crystal, symmetry, theory, mixing energy relative to In₃PAs₂ and In₃PSb₂ in the Pmm2 structure [meV per atom]
In₆P₂Sb₃As, "Pmm2, orthorhombic", DFT (r2SCAN), 15.15